{"formula": "KYSiS4", "sg": "P2_1", "xc": "r²SCAN", "highest phonon frequency [cm-1]": 595, "highest longitudinal phonon frequency at gamma [cm-1]": 594, "mean phonon frequency [cm-1]": 228, "Debye temperature of the mean phonon frequency [K]": 437, "widest phonon gap [cm-1]": 92, "zero point energy [meV/atom]": 42.4}
{"formula": "Ba4Bi2O", "sg": "I4mm", "case": "electrons", "xc": "r²SCAN + SOC", "remark": "The undoped crystal's own electrons and holes change the coefficient by 10 μV/K or more up to 10¹⁸ per cm³ at 600 K and up to 10¹⁹ at 900 K, and the second set's often at heavier doping and lower temperature too. Those values hang on the gap, and on giving electrons and holes the same relaxation time. r2SCAN usually makes a gap too narrow. HSE06 gives these bands a gap of 0.49 eV", "Seebeck coefficient at 600 K (doping 1e+18 per cm³) [μV/K]": -309, "Seebeck coefficient at 600 K (doping 1e+19 per cm³) [μV/K]": -230, "Seebeck coefficient at 600 K (doping 1e+20 per cm³) [μV/K]": -103, "Seebeck coefficient at 600 K (doping 1e+21 per cm³) [μV/K]": -68}